Computed values

We ran rev-vdW-DF2//r2SCAN+rVV10 on the etch step Cl2(g) → 2 Cl (each on 4 Ni) (Cl2 breaking its Cl-Cl bond) on clean Ni(100) (0.96 nm² cell) (remark: not checked against measurements) and found that its reaction energy with the separated reactants as the zero of energy is -4.94 eV. When an I atom (bonded to Ti) of intact adsorbed TiI4 on Ir(111)-(2×2)-O (θ = 1/4, fcc sites) (coverage 0.98 per nm²) is calculated with RPBE ΔSCF on r2SCAN+rVV10 geometries (remark: its lab check passed, but had no case like this; at best metastable, as a reacted form is lower; a bond of the surface opens), the I 3d5/2 binding energy (referenced to the Fermi level, calibrated to one measured line) is 618.50 eV. When interstitial H near the interface of SiO2 on Si(001) (model 2) (1.4 Å into the Si from interface 1, bonded to 2 Si at charge +1, bonded to 1 Si at charge -1, Fermi level at the VBM of Si, against H2 molecules) is calculated with r2SCAN (remark: one site in one model; includes a wider rearrangement of the stack; not checked against measurements), the formation energy, charge state 0 is 0.62 eV and the formation energy, charge state -1 is 1.30 eV. When a substitutional erbium impurity at the barium site (Er_Ba) in tetragonal TiBaO3 in P4mm (with the pure elements as reservoirs) is calculated with r2SCAN with HSE06 band edges (remark: the perfect host is probably unstable at 0 K; the guest's 4f shell is frozen; not checked against measurements), the formation energy for EF in the middle of the band gap is -1.78 eV and the equilibrium charge state for a mid-gap Fermi level is 1 e. When the etch step (*O)2SiF(OH) + HF(g) + H2O(g) → (*O)2SiF2 + H2O(g) + H2O(g) (HF replacing OH, with H2O as the proton's relay) on α-quartz SiO2(0001) with 9.7 geminal silanols per nm² (1.44 nm² cell) is calculated with transition-state theory on HSE06-D3(BJ)//r2SCAN+rVV10 with a ωB97M-V cluster correction (remark: r2SCAN+rVV10 missed its lab check on barriers; the products lie above the transition state), the base-10 logarithm of the first-order rate constant in s⁻¹ for reaction of the adsorbed reactant at 25 °C is -3.5, the base-10 logarithm of the first-order rate constant in s⁻¹ for reaction of the adsorbed reactant at 250 °C is 3.3 and the base-10 logarithm of the first-order rate constant in s⁻¹ for reaction of the adsorbed reactant at 600 °C is 7.0. When an unsupported 6-cation-layer (111) slab cleaved from ferroelectric o-HfO2 (Pca21) (polar axis c, 1×2 cell, with 2 × (OH⁻ added on the positive face and H⁺ added on the negative face), doped with 2 Al for Hf and 1 O vacancy per 90 Å² cell, dopants in the outermost cation layer at the polarization's negative face) is calculated with r2SCAN+rVV10 (remark: this method missed its lab check; includes a lasting rearrangement of the host), the E_seg (referenced to the film center, negative if favorable) is -1.167 eV per Al. When hydrogen interstitial defect in a-In-W-O, In/W = 14/1 (156-atom sample no. 4) is calculated with HSE06 + transition-state theory with r2SCAN prefactors (remark: a learned potential made the glass; the activation energy is too high, to judge by measurements on In-Ga-Zn oxides), the log10 of the defect diffusion coefficient in cm²/s for charge state +1 at 100 °C is -16.0, the log10 of the defect diffusion coefficient in cm²/s for charge state +1 at 200 °C is -13.1, the log10 of the defect diffusion coefficient in cm²/s for charge state +1 at 300 °C is -11.3 and the log10 of the defect diffusion coefficient in cm²/s for charge state +1 at 400 °C is -10.0. When the oxygen–boron complex (O_N–B_Ga) in α-GaN (charge +1, Cs symmetry, local vibrational mode: the 7th highest of 10, in a phonon gap) is calculated with r2SCAN (remark: its lab check passed, but had no case like this), the isotopic shift Δν in the harmonic approximation (¹⁰B relative to ¹¹B at the B atom of the defect) is 3.8 cm⁻¹.